{"compound": "orthorhombic Mn₂Pt₆Ni", "space_group": "Fmmm", "system": "(001) face, 5.8-Å-thick slab", "method": "PBEsol", "remark": "not the ground state", "E_surf [J m-2]": 2.3}
{"compound": "ZrO2", "space_group": "Pbcn", "method": "PBEsol", "electron band mass [m_e]": 1.53}